We ran DFT (r2SCAN) on PtAl2 (platinum dialuminide) (space group Fm-3m) (fluorite structure, uniaxial tension along [111], all other stress components relaxed) and found that its lateral strain normal to both the tensile axis and [1-10] at 15% elongation is -5.2 %.
We ran CCSD(T)//ωB97X-D3(BJ) on the dissociation of NH2Br into NHBr and H in the gas phase (remark: not checked against measurements) and found that its BDE(0 K) is 3.95 eV.
We ran HSE06 ΔSCF on an O atom (bonded to 2 Si at 1.60 Å with an angle of 140°; 6.0 Å into the amorphous SiO2 from the interface) in a stack of amorphous SiO2 on (-201) β-Ga2O3 (remark: atoms' shifts narrowly missed their lab check; one small model of the interface; includes this model's interface dipole) and found that its O 1s BE shift vs. the mean BE inside β-Ga2O3 is 1.27 eV.
When wurtzite Al0.75Sc0.25N with B on 8.33% of the cation sites ((0001) film at +2% biaxial strain, one quasi-random Al32Sc12B4N48 cell, single domain) is calculated with DFT (r2SCAN) (remark: not checked against measurements), the elastic tensor component C11 is 281 GPa, the elastic tensor component C12 is 120 GPa, the elastic tensor component C13 is 116 GPa, the elastic tensor component C33 is 202 GPa and the elastic tensor component C44 is 112 GPa.
When N substituting for S (NS) in tungstenite (tungsten(IV) sulfide) (space group P63/mmc) (using elemental reference phases for the atomic chemical potentials) is calculated with r2SCAN+rVV10 with HSE06 band edges (remark: not checked against measurements), the formation energy with the Fermi level at midgap is 1.22 eV and the preferred defect charge q with the electron chemical potential at mid-gap is -1 e.
We ran LDA on r2SCAN+rVV10 geometries on a free-standing (010) film of 3 cation layers cut from polar orthorhombic (Pca21) Hf0.5Zr0.5O2 (polar axis c, Hf and Zr in alternate planes, bare) (remark: not checked against measurements) and found that its energy of the parent bulk crystal relative to the bulk monoclinic (P21/c) phase is 43.3 meV per cation.
We ran RPBE//r2SCAN+rVV10 on the removal of one surface atom as GaCl3(g) on previously adsorbate-free (10-10) face of GaN loaded with 3.0 HCl per square nanometer (surface area of 0.99 nm² per cell) (remark: not checked against measurements; an upper bound) and found that its energy cost of removal at the easiest site found, with any ligands abstracted from the surface is 4.78 eV.
We ran r2SCAN+rVV10 on SiMe3(OMe) adsorbed on bare NiAl(110) (coverage 1.08 × 10¹⁴ cm⁻², molecular state) and found that its energy cost of deforming the surface to its adsorbed geometry is 0.20 eV, its deformation energy of the adsorbate is 0.19 eV, its interaction energy of the deformed adsorbate and surface is -1.12 eV and its ΔE_c,nl on adsorption (nonlocal dispersion term) is -0.43 eV.
When W on Al's site in alpha-Al2O3 (space group R-3c) is calculated with r2SCAN with HSE06 band edges (remark: spin-orbit coupling matters here, and is left out; less sure for a partly filled d or f shell; the host's gap may be too narrow), the (-1/-2) level relative to the valence band maximum is 7.78 eV and the (-1/-2) level's depth below the conduction band minimum is 0.33 eV.
When Au on Ta's site in amorphous Cu50Ta50 (mean over sites) is calculated with DFT (r2SCAN) (remark: a learned potential made the glass), the Bader effective charge of Au, positive for electron loss is -1.20 e, the V_Bader(Au) is 20.7 Å3, the Au magnetic moment is 0.0 μ_B and the first-neighbour distance of the Au atom is 2.57 Å.
We ran rev-vdW-DF2 on surface decomposition of CH3I* to CH3* + I* on the Si termination of NiSi2(111) (remark: this method missed its lab check) and found that its intrinsic activation energy of the surface step, from the adsorbed reactant is 0.57 eV and its E_a,app (from the gas-phase reactant) is 0.19 eV.
We ran scalar-relativistic r2SCAN on an isolated neutral F–Hg atom pair (lowest state identified, negative values mean the mercury end is negative) and found that its dipole moment μ at an interatomic distance of 0.25 Å is -0.36 D, its dipole moment μ at an interatomic distance of 0.3 Å is -1.37 D, its dipole moment μ at an interatomic distance of 0.35 Å is -1.77 D, its dipole moment μ at an interatomic distance of 0.4 Å is 3.45 D, its dipole moment μ at an interatomic distance of 0.45 Å is 3.15 D and its dipole moment μ at an interatomic distance of 0.5 Å is 3.13 D.
We ran r2SCAN-D4//ωB97X-D3(BJ) on dissociative electron attachment to gas-phase PdF4 yielding F⁻ and PdF3 (remark: not checked against measurements) and found that its minimum energy thermochemically required for the reaction at 0 K is -1.06 eV.
We ran DFT-LDA on Hf0.25Zr0.75O2:Sr (Pca2₁, 3.12% cation-site substitution, 1.56% of O sites vacant for charge balance) (fully relaxed, one Zr24Hf7SrO63 special quasirandom structure (SQS), single-domain, x_1 along the long axis and x_3 along P, with P referenced to fluorite) (remark: not checked against measurements) and found that its piezo coefficient d33 is -3.4 pm/V, its piezo coefficient d31 is -0.2 pm/V, its piezo coefficient d32 is -3.4 pm/V, its piezo coefficient d15 is -1.7 pm/V, its piezo coefficient d24 is 8.1 pm/V and its effective thin-film piezoelectric constant d33,f, clamped in plane, along c is -4.67 pm/V.
We ran hybrid DFT (HSE06) on polar orthorhombic (Pca21) ZrO2 with Nb on 3.12% of the cation sites and N on 1.56% of the anion sites (stress-free, one quasi-random Zr31NbO63N cell) (remark: not checked against measurements) and found that its mean high-frequency relative permittivity is 4.77.
When an O atom (neighbours Ga at 1.83 Å (which has 4 O), In at 2.07 Å (4 O), In at 2.13 Å (6 O)) in a-In-Ga-O (cation ratio In:Ga = 1:2) (no defects, quench #1) is calculated with r2SCAN ΔSCF (remark: not checked against measurements; a learned potential made the glass), the O 1s XPS binding energy shift vs. the mean over O atoms in the defect-free film is 0.30 eV.
We ran r2SCAN-D4//PBE0-D3(BJ) on the gas-phase reaction Zr(NMe2)2(OiPr)2 → Zr(NMe2)(OiPr)2 + NMe2 (remark: not checked against measurements) and found that its bond dissociation enthalpy at 298 K is 332.5 kJ/mol.
When Mn substituting for Ta (MnTa) in B-ditantalum pentoxide (space group C2/c) (using elemental reference phases for the atomic chemical potentials) is calculated with rev-vdW-DF2 with HSE06 band edges (remark: not checked against measurements), the formation energy with the Fermi level at midgap is 5.19 eV and the preferred defect charge q with the electron chemical potential at mid-gap is -1 e.
When a missing C atom next to P substituting for Si (VC–PSi) in 3C-carborundum (most favourable atomic arrangement for each defect charge) is calculated with DD-r2SCAN (remark: not checked against measurements), the (+1/0) level relative to the valence band maximum is 2.20 eV, the pressure dependence of the (+1/0) level above E_V, d(E_T − E_V)/dP is 1 meV/GPa and the pressure derivative of the (+1/0) level depth below the conduction-band minimum is -3 meV/GPa.
We ran r2SCAN+rVV10 on polar orthorhombic (Pca21) HfO2 with La on 6.25% of the cation sites and Nb on 6.25% of the cation sites (stress-free, one quasi-random Hf28La2Nb2O64 cell) and found that its ECN of La is 6.8, its average bond length of La is 2.366 Å, its ECN of Hf is 6.7, its average bond length of Hf is 2.133 Å, its ECN of Nb is 6.4 and its average bond length of Nb is 2.042 Å.
When trifluoroacetylacetone (enol) adsorbed on α-cristobalite SiO2(101) with 2.4 OSiMe3 and 2.4 OH per nm² (coverage 0.61 × 10¹⁴ cm⁻², molecular state) is calculated with rev-vdW-DF2//r2SCAN+rVV10 (remark: not checked against measurements; distant slab atoms move, so it may depend on the cell's size; one of several forms of this termination; at best metastable, as a reacted form is lower in r2SCAN+rVV10), the adsorption energy (negative if bound) is -0.64 eV.
We ran r2SCAN ΔSCF on r2SCAN+rVV10 geometries on a surface Ru atom (bonded to 9 Ru, and to S of the adsorbate; level with the adsorbate-free surface's top heavy atom; one of 2 alike) beside intact adsorbed HexSH on bare Ru(0001) (coverage 0.99 per nm²) (remark: its lab check passed, but had no case like this; at best metastable, as a reacted form is lower) and found that its Ru 3d5/2 binding energy (referenced to the Fermi level, calibrated to one measured line) is 279.75 eV, its XPS chemical shift of Ru 3d5/2 from the substrate component is -0.25 eV, its Ru 3d5/2 initial-state shift vs. the substrate line is -0.25 eV and its final-state (screening) contribution to the Ru 3d5/2 binding energy shift from the substrate line is 0.00 eV.
We ran PBE0-D3(BJ) on r2SCAN+rVV10 geometries on the reaction Si-C + H2O → Si-OH + H-C of one molecule with one Si-C bond in hydrogenated a-SiCN containing 21 atom % H (Si46N32C26H28 supercell) (3-bond average, typical sites) (remark: the same calculation in r2SCAN+rVV10 missed its lab check on reaction energies; the glass is a bond-switching model; this glass's gap and easiest reactions may be those of defects; many such bonds gave no path) and found that its overall reaction energy from the free gas molecule and guest-free glass to the product (negative if downhill) is -0.88 eV.
When gaseous ZrCl2(OtBu) (name: (tert-butoxo)dichlorozirconium) is calculated with ωB97M-V without VV10//ωB97X-D3(BJ) (remark: not checked against measurements), the α_iso (static, electronic) is 19.2 Å3.